First-principles data

| Crystal | Case | Method | Remark | Binding energy (positive if bound) relative to a free CH3 radical (charge 0 before and after) [eV] | Binding energy (positive if bound) relative to a free CH3 radical (Fermi level at the VBM of Si0.75Ge0.25) [eV] | Binding energy (positive if bound) relative to a free CH3 radical (Fermi level at mid-gap of Si0.75Ge0.25) [eV] | Binding energy (positive if bound) relative to a free CH3 radical (Fermi level at the CBM of Si0.75Ge0.25) [eV] |
|---|---|---|---|---|---|---|---|
| a Si dangling bond (backed by two Ge and one Si) with added CH3 near the interface of HfO2/SiO2 on Si0.75Ge0.25(001) strained to Si | 0.6 Å into the Si0.75Ge0.25 from interface 4, the lower (001) face of Si0.75Ge0.25 against SiO2 | HSE06 | one site in one model; the site was built around H, so may be tight; a lower structure may be missing; not checked against measurements | 2.07 | 2.07 | 2.07 | 1.65 |